Relaxed structures from a DFT study of the reaction H2 → H* + H* (dissociative adsorption) on bare monoclinic HfO2(-111)

They can include metastable forms, forms that only their symmetry keeps from distorting, and reference structures, such as a clean host or a free molecule. Many lattices were held, and may come from another functional. Learned potentials proposed many of the starting structures, and made any amorphous part.

A slab (2 H, 36 Hf and 72 O atoms), relaxed in r2SCAN+rVV10 with the first 36 atoms held:
110
Lattice="11.8704 0 0 -4.9449 11.0328 0 0 0 22.5" pbc="T T F"
O 7.925 3.174 6
O 2.319 6.852 6
O -3.286 10.529 6
O 10.59 0.415 6.448
O 4.985 4.093 6.448
O -0.62 7.771 6.448
O 4.385 0.5 6.553
O -1.22 4.177 6.553
O 5.045 7.855 6.553
O 8.164 0.628 6.949
Hf 9.442 2.306 6.904
O 2.559 4.306 6.949
Hf 3.837 5.984 6.904
O -3.046 7.983 6.949
Hf -1.768 9.662 6.904
O 1.771 1.988 7.136
O 8.036 5.665 7.136
O 2.431 9.343 7.136
Hf 3.791 2.556 7.16
Hf -1.815 6.234 7.16
Hf 4.451 9.911 7.16
Hf 6.25 0.095 7.445
Hf 0.579 0.316 7.425
Hf 0.645 3.773 7.445
Hf 6.844 3.994 7.425
Hf 6.91 7.45 7.445
Hf 1.239 7.671 7.425
O 5.826 2.099 7.943
O 0.221 5.776 7.943
O 6.486 9.454 7.943
O -0.571 2.208 8.154
O 5.695 5.886 8.154
O 0.089 9.564 8.154
O 8.513 3.061 8.492
O 2.908 6.738 8.492
O -2.697 10.416 8.492
O 3.738 2.894 9.13
O -1.868 6.572 9.132
O 4.397 10.248 9.13
O 6.635 0.182 9.496
O 1.029 3.86 9.497
O 7.297 7.537 9.498
O 0.227 0.262 9.729
O 6.494 3.941 9.73
O 0.888 7.619 9.73
Hf 5.486 2.025 10.029
Hf -0.122 5.705 10.033
Hf 6.147 9.379 10.029
O 4.214 0.43 10.193
O -1.391 4.107 10.195
O 4.876 7.785 10.195
Hf -0.286 2.243 10.27
Hf 5.98 5.921 10.272
Hf 0.373 9.598 10.271
Hf 8.538 3.538 10.499
Hf 2.933 7.216 10.498
Hf -2.673 10.894 10.498
O 9.641 1.673 10.574
O 4.037 5.351 10.574
O -1.568 9.029 10.578
Hf 8.371 0.078 10.74
Hf 2.766 3.755 10.739
Hf -2.835 7.431 10.748
O 1.759 1.841 11.038
O 8.025 5.518 11.044
O 2.419 9.196 11.041
O 7.221 1.919 11.274
O 1.618 5.597 11.271
O -3.988 9.274 11.274
O 4.514 2.887 11.639
O -1.093 6.561 11.646
O 5.173 10.242 11.639
O -0.26 2.718 12.277
O 6.006 6.398 12.278
O 0.403 10.085 12.277
O 8.818 3.572 12.617
O 3.219 7.253 12.617
O -2.393 10.936 12.616
O 8.032 0.004 12.83
O 2.427 3.682 12.827
O -3.175 7.36 12.84
Hf 1.407 1.789 13.34
Hf 7.605 2.008 13.325
Hf 7.671 5.464 13.34
Hf 2 5.687 13.32
Hf 2.066 9.143 13.336
Hf -3.607 9.369 13.323
O 0.212 0.117 13.632
Hf 4.46 3.226 13.61
O 6.479 3.793 13.631
Hf -1.146 6.902 13.633
O 0.876 7.471 13.606
Hf 5.119 10.58 13.61
O 5.693 1.478 13.834
O 0.087 5.154 13.827
O 6.35 8.834 13.826
Hf -1.195 3.475 13.863
Hf 5.071 7.155 13.865
Hf -0.537 10.834 13.862
O 9.471 1.605 14.217
O 3.865 5.283 14.215
O -1.744 8.979 14.215
O 3.266 1.686 14.32
O -2.342 5.349 14.322
O 3.925 9.04 14.32
O 0.326 2.609 14.77
O 6.59 6.284 14.77
O 0.975 9.948 14.771
H -0.561 7.442 15.974
H -0.796 6.732 16.076

A slab (2 H, 36 Hf and 72 O atoms), relaxed in r2SCAN+rVV10 with the first 36 atoms held:
110
Lattice="11.8704 0 0 -4.9449 11.0328 0 0 0 22.5" pbc="T T F"
O 7.925 3.174 6
O 2.319 6.852 6
O -3.286 10.529 6
O 10.59 0.415 6.448
O 4.985 4.093 6.448
O -0.62 7.771 6.448
O 4.385 0.5 6.553
O -1.22 4.177 6.553
O 5.045 7.855 6.553
O 8.164 0.628 6.949
Hf 9.442 2.306 6.904
O 2.559 4.306 6.949
Hf 3.837 5.984 6.904
O -3.046 7.983 6.949
Hf -1.768 9.662 6.904
O 1.771 1.988 7.136
O 8.036 5.665 7.136
O 2.431 9.343 7.136
Hf 3.791 2.556 7.16
Hf -1.815 6.234 7.16
Hf 4.451 9.911 7.16
Hf 6.25 0.095 7.445
Hf 0.579 0.316 7.425
Hf 0.645 3.773 7.445
Hf 6.844 3.994 7.425
Hf 6.91 7.45 7.445
Hf 1.239 7.671 7.425
O 5.826 2.099 7.943
O 0.221 5.776 7.943
O 6.486 9.454 7.943
O -0.571 2.208 8.154
O 5.695 5.886 8.154
O 0.089 9.564 8.154
O 8.513 3.061 8.492
O 2.908 6.738 8.492
O -2.697 10.416 8.492
O 3.735 2.886 9.13
O -1.87 6.564 9.132
O 4.395 10.245 9.132
O 6.634 0.181 9.499
O 1.027 3.86 9.496
O 7.293 7.534 9.499
O 0.228 0.261 9.73
O 6.493 3.939 9.728
O 0.889 7.617 9.729
Hf 5.488 2.025 10.032
Hf -0.121 5.7 10.03
Hf 6.145 9.379 10.029
O 4.22 0.429 10.218
O -1.39 4.106 10.209
O 4.878 7.784 10.209
Hf -0.285 2.24 10.27
Hf 5.978 5.916 10.273
Hf 0.374 9.592 10.272
Hf 8.535 3.532 10.502
Hf 2.932 7.215 10.499
Hf -2.673 10.889 10.498
O 9.642 1.672 10.572
O 4.03 5.355 10.563
O -1.575 9.025 10.562
Hf 8.37 0.079 10.746
Hf 2.765 3.758 10.738
Hf -2.84 7.428 10.743
O 1.763 1.838 11.039
O 8.024 5.512 11.045
O 2.422 9.196 11.045
O 7.224 1.92 11.28
O 1.615 5.597 11.275
O -3.989 9.271 11.274
O 4.519 2.917 11.625
O -1.086 6.573 11.64
O 5.175 10.247 11.637
O -0.255 2.709 12.277
O 5.991 6.357 12.29
O 0.38 10.009 12.286
O 8.802 3.565 12.628
O 3.207 7.251 12.62
O -2.395 10.923 12.618
O 2.428 3.676 12.828
O -3.184 7.347 12.831
O 3.083 11.03 12.838
Hf 1.406 1.781 13.343
Hf 7.604 1.999 13.348
Hf 2 5.683 13.329
Hf 2.064 9.135 13.349
Hf -3.608 9.353 13.326
Hf 7.666 5.451 13.352
O 0.22 0.104 13.645
Hf 4.455 3.212 13.601
Hf -1.146 6.894 13.614
Hf 5.124 10.572 13.607
O 5.65 1.451 13.698
O 6.483 3.768 13.702
O 0.879 7.463 13.675
O 0.083 5.148 13.809
O 6.347 8.819 13.808
Hf -1.191 3.467 13.859
Hf 5.066 7.142 13.871
Hf -0.548 10.82 13.852
O 9.514 1.594 14.187
O 3.861 5.282 14.222
O -1.746 8.948 14.221
O 3.263 1.681 14.33
O -2.339 5.353 14.321
O 3.926 9.034 14.327
O 0.331 2.609 14.77
O 6.591 6.286 14.777
O 0.991 9.994 14.775
H 7.035 1.055 15.713
H 7.608 1.505 15.91

A slab (2 H, 36 Hf and 72 O atoms), relaxed in r2SCAN+rVV10 with the first 36 atoms held:
110
Lattice="11.8704 0 0 -4.9449 11.0328 0 0 0 22.5" pbc="T T F"
O 7.924 3.174 6
O 2.319 6.852 6
O -3.286 10.529 6
O 10.59 0.416 6.448
O 4.985 4.093 6.448
O -0.62 7.771 6.448
O 4.385 0.5 6.553
O -1.22 4.177 6.553
O 5.045 7.855 6.553
O 8.164 0.628 6.949
Hf 9.442 2.306 6.904
O 2.559 4.306 6.949
Hf 3.837 5.984 6.904
O -3.046 7.983 6.949
Hf -1.768 9.662 6.904
O 1.771 1.988 7.136
O 8.036 5.665 7.136
O 2.431 9.343 7.136
Hf 3.79 2.556 7.16
Hf -1.815 6.234 7.16
Hf 4.451 9.911 7.16
Hf 6.25 0.095 7.445
Hf 0.579 0.316 7.425
Hf 0.645 3.773 7.445
Hf 6.844 3.994 7.425
Hf 6.91 7.45 7.445
Hf 1.239 7.671 7.425
O 5.826 2.098 7.943
O 0.221 5.776 7.943
O 6.486 9.454 7.943
O -0.571 2.208 8.154
O 5.695 5.886 8.154
O 0.09 9.564 8.154
O 8.513 3.06 8.492
O 2.908 6.738 8.492
O -2.697 10.416 8.492
O 3.737 2.894 9.132
O -1.867 6.57 9.131
O 4.398 10.249 9.131
O 6.634 0.183 9.498
O 1.031 3.859 9.498
O 7.295 7.537 9.497
O 0.228 0.263 9.73
O 6.493 3.941 9.731
O 0.887 7.617 9.731
Hf 5.483 2.027 10.034
Hf -0.118 5.701 10.03
Hf 6.146 9.38 10.03
O 4.215 0.429 10.197
O -1.39 4.107 10.197
O 4.874 7.786 10.192
Hf -0.285 2.243 10.272
Hf 5.979 5.92 10.272
Hf 0.374 9.598 10.27
Hf 8.538 3.537 10.499
Hf 2.933 7.217 10.498
Hf -2.672 10.893 10.5
O 9.642 1.673 10.577
O 4.037 5.352 10.58
O -1.569 9.028 10.575
Hf 8.371 0.078 10.739
Hf 2.771 3.753 10.749
Hf -2.839 7.433 10.741
O 1.759 1.84 11.045
O 8.025 5.517 11.041
O 2.42 9.197 11.038
O 7.223 1.919 11.272
O 1.617 5.595 11.275
O -3.989 9.273 11.274
O 4.511 2.883 11.646
O -1.092 6.564 11.639
O 5.173 10.24 11.64
O -0.261 2.72 12.28
O 6.008 6.408 12.277
O 0.4 10.072 12.278
O 8.824 3.574 12.618
O 3.212 7.259 12.616
O -2.391 10.927 12.617
O 8.032 0.004 12.828
O 2.43 3.682 12.841
O -3.178 7.359 12.83
Hf 1.405 1.787 13.341
Hf 7.605 2.009 13.321
Hf 7.671 5.465 13.337
Hf 1.998 5.691 13.324
Hf 2.067 9.144 13.339
Hf -3.605 9.363 13.326
O 0.213 0.115 13.628
Hf 4.459 3.224 13.634
O 6.479 3.794 13.606
Hf -1.146 6.901 13.611
O 0.873 7.471 13.631
Hf 5.12 10.581 13.611
O 5.692 1.475 13.828
O 0.084 5.155 13.827
O 6.353 8.833 13.835
Hf -1.195 3.476 13.867
Hf 5.068 7.157 13.863
Hf -0.535 10.829 13.864
O 9.469 1.605 14.218
O 3.861 5.302 14.215
O -1.74 8.96 14.22
O 3.263 1.671 14.323
O -2.341 5.361 14.322
O 3.926 9.041 14.319
O 0.324 2.605 14.772
O 6.58 6.271 14.771
O 0.985 9.961 14.771
H 5.035 3.77 15.969
H 4.806 3.058 16.074

A slab (2 H, 36 Hf and 72 O atoms), relaxed in r2SCAN+rVV10 with the first 36 atoms held:
110
Lattice="11.8704 0 0 -4.9449 11.0328 0 0 0 22.5" pbc="T T F"
O 7.925 3.174 6
O 2.319 6.852 6
O -3.286 10.529 6
O 10.59 0.415 6.448
O 4.985 4.093 6.448
O -0.62 7.771 6.448
O 4.385 0.5 6.553
O -1.22 4.177 6.553
O 5.045 7.855 6.553
O 8.164 0.628 6.949
Hf 9.442 2.306 6.904
O 2.559 4.306 6.949
Hf 3.837 5.984 6.904
O -3.046 7.983 6.949
Hf -1.768 9.662 6.904
O 1.771 1.988 7.136
O 8.036 5.665 7.136
O 2.431 9.343 7.136
Hf 3.791 2.556 7.16
Hf -1.815 6.234 7.16
Hf 4.451 9.911 7.16
Hf 6.25 0.095 7.445
Hf 0.579 0.316 7.425
Hf 0.645 3.773 7.445
Hf 6.844 3.994 7.425
Hf 6.91 7.45 7.445
Hf 1.239 7.671 7.425
O 5.826 2.099 7.943
O 0.221 5.776 7.943
O 6.486 9.454 7.943
O -0.571 2.208 8.154
O 5.695 5.886 8.154
O 0.089 9.564 8.154
O 8.513 3.061 8.492
O 2.908 6.738 8.492
O -2.697 10.416 8.492
O 3.744 2.9 9.13
O -1.877 6.584 9.131
O 4.397 10.242 9.133
O 6.636 0.177 9.499
O 1.028 3.859 9.498
O 7.304 7.536 9.505
O 0.221 0.257 9.733
O 6.499 3.946 9.736
O 0.897 7.632 9.724
Hf 5.488 2.027 10.029
Hf 6.158 9.369 10.032
Hf -0.146 5.725 10.058
O 4.211 0.437 10.189
O -1.397 4.102 10.184
O 4.875 7.785 10.188
Hf -0.284 2.252 10.264
Hf 5.996 5.932 10.274
Hf 0.361 9.602 10.271
Hf 8.539 3.54 10.503
Hf 2.94 7.196 10.474
Hf -2.685 10.896 10.482
O 9.639 1.671 10.572
O 4.048 5.35 10.577
O -1.569 9.052 10.586
Hf 8.381 0.089 10.732
Hf 2.762 3.758 10.732
Hf -2.789 7.414 10.802
O 1.752 1.849 11.022
O 8.027 5.52 11.071
O 2.42 9.185 11.051
O 7.216 1.912 11.276
O 1.632 5.602 11.26
O -3.985 9.269 11.292
O 4.51 2.874 11.647
O -1.092 6.566 11.638
O 5.162 10.228 11.646
O -0.273 2.729 12.27
O 6.016 6.426 12.282
O 0.424 10.113 12.292
O 8.812 3.555 12.613
O 3.23 7.271 12.603
O -2.397 10.97 12.59
O 2.42 3.688 12.819
O 3.07 11.024 12.831
O -3.151 7.372 12.922
Hf 2.134 9.075 13.206
Hf 1.376 1.816 13.323
Hf 7.593 1.998 13.329
Hf 7.687 5.459 13.346
Hf 1.976 5.692 13.308
Hf -3.626 9.381 13.338
O 0.889 7.499 13.524
O 0.197 0.131 13.592
Hf 4.458 3.238 13.609
O 6.469 3.783 13.611
Hf 5.11 10.587 13.615
O 0.084 5.147 13.791
Hf -0.645 10.878 13.79
O 5.697 1.44 13.888
Hf -1.211 3.49 13.868
Hf -1.143 6.901 13.861
Hf 5.085 7.145 13.878
O 6.34 8.848 13.886
O 9.459 1.589 14.214
O 3.863 5.285 14.191
O -1.775 9.132 14.245
O 3.254 1.692 14.293
O -2.363 5.287 14.343
O 3.894 9.036 14.309
O 0.313 2.609 14.765
O 6.583 6.26 14.775
O 0.912 9.859 14.849
H 0.582 9.101 15.363
H -0.613 7.142 15.656

A slab (2 H, 36 Hf and 72 O atoms), relaxed in r2SCAN+rVV10 with the first 36 atoms held:
110
Lattice="11.8704 0 0 -4.9449 11.0328 0 0 0 22.5" pbc="T T F"
O 7.924 3.174 6
O 2.319 6.852 6
O -3.286 10.529 6
O 10.59 0.416 6.448
O 4.985 4.093 6.448
O -0.62 7.771 6.448
O 4.385 0.5 6.553
O -1.22 4.177 6.553
O 5.045 7.855 6.553
O 8.164 0.628 6.949
Hf 9.442 2.306 6.904
O 2.559 4.306 6.949
Hf 3.837 5.984 6.904
O -3.046 7.983 6.949
Hf -1.768 9.662 6.904
O 1.771 1.988 7.136
O 8.036 5.665 7.136
O 2.431 9.343 7.136
Hf 3.79 2.556 7.16
Hf -1.815 6.234 7.16
Hf 4.451 9.911 7.16
Hf 6.25 0.095 7.445
Hf 0.579 0.316 7.425
Hf 0.645 3.773 7.445
Hf 6.844 3.994 7.425
Hf 6.91 7.45 7.445
Hf 1.239 7.671 7.425
O 5.826 2.098 7.943
O 0.221 5.776 7.943
O 6.486 9.454 7.943
O -0.571 2.208 8.154
O 5.695 5.886 8.154
O 0.09 9.564 8.154
O 8.513 3.06 8.492
O 2.908 6.738 8.492
O -2.697 10.416 8.492
O 3.73 2.87 9.132
O -1.87 6.565 9.129
O 4.4 10.245 9.13
O 6.629 0.18 9.507
O 1.028 3.859 9.496
O 7.295 7.537 9.499
O 0.228 0.261 9.73
O 6.49 3.937 9.724
O 0.89 7.626 9.735
Hf 5.487 2.025 10.03
Hf -0.121 5.708 10.028
Hf 6.148 9.38 10.03
O -1.389 4.109 10.204
O 4.881 7.781 10.201
O 4.224 0.425 10.262
Hf -0.284 2.242 10.269
Hf 5.981 5.915 10.271
Hf 0.365 9.605 10.331
Hf 8.538 3.536 10.498
Hf 2.935 7.201 10.473
Hf -2.675 10.885 10.507
O 9.643 1.673 10.566
O 4.03 5.35 10.553
O -1.583 9.031 10.564
Hf 8.378 0.088 10.733
Hf 2.762 3.756 10.737
Hf -2.842 7.431 10.739
O 1.757 1.834 11.045
O 8.022 5.508 11.032
O 2.449 9.187 11.031
O 7.222 1.92 11.274
O 1.615 5.607 11.267
O -3.986 9.28 11.281
O 4.525 2.918 11.626
O -1.084 6.585 11.63
O 5.176 10.242 11.636
O -0.277 2.707 12.276
O 5.986 6.358 12.284
O 0.405 9.933 12.363
O 8.809 3.562 12.621
O 3.201 7.256 12.6
O -2.395 10.93 12.663
O 2.415 3.696 12.806
O -3.216 7.327 12.806
O 3.083 11.018 12.814
Hf 2.123 9.059 13.22
Hf 1.377 1.789 13.335
Hf 7.591 1.987 13.329
Hf 7.675 5.447 13.339
Hf 1.99 5.677 13.326
Hf -3.601 9.336 13.334
O 0.206 0.101 13.626
Hf 4.46 3.248 13.593
Hf -1.148 6.902 13.603
Hf 5.122 10.571 13.609
O 6.485 3.775 13.654
O 0.906 7.458 13.731
O 5.67 1.458 13.817
O 0.082 5.134 13.79
O 6.351 8.817 13.827
Hf -1.21 3.476 13.864
Hf 5.083 7.138 13.876
Hf -0.651 10.924 13.982
O -1.73 8.868 14.136
O 9.455 1.586 14.216
O 3.858 5.29 14.213
O 3.241 1.758 14.264
O -2.34 5.358 14.317
O 3.93 9.015 14.307
O 0.302 2.604 14.77
O 6.596 6.274 14.774
O 1.166 10.011 14.8
H 1.117 9.775 15.728
H -1.015 10.772 15.8
